First-principles data

AgCdSb (F-43m), Si substituting for Sb, 1 in 8 by PBEsol (remark: doubtful: it includes the strain energy of another functional's geometry) → ΔE_sub 0.9 eV
CdAl₂Te₄ (I4₁/amd), Ga atom occupying a Cd lattice site, 1 in every 4 substituted by r2SCAN → ΔE_sub 0.9 eV
Li₃TlTe₃ (Pm3̄m), Hg atom occupying a Tl lattice site, 1 in every 4 substituted by revPBE+D3(BJ) (remark: doubtful: it includes the strain energy of another functional's geometry) → ΔE_sub 0.1 eV
Cs₂RbTaO₈ (I4̄2m), As atom occupying an O lattice site (7-fold site), 1 in every 16 substituted by r2SCAN+D3(BJ)-ATM (remark: doubtful: it includes the strain energy of another functional's geometry) → ΔE_sub 2.1 eV